Hf2CrN (Immm) (on the lattice of Hf2TiN) was studied in HSE06, where its theoretical bandgap energy equals 0.00 eV.
scandium indium aluminum nitride (Sc2InAl2N5) (C2/m) was studied in vdW-DF-cx, where its theoretical bandgap energy equals 1.75 eV.
Sc3GeSe2 (Immm) (-1.5% uniaxial strain along [100]) was studied in PBEsol, where its theoretical bandgap energy equals 0.00 eV.
GeC (P42/mnm) (in the SiC lattice) was studied in PBEsol, where its theoretical bandgap energy equals 1.96 eV.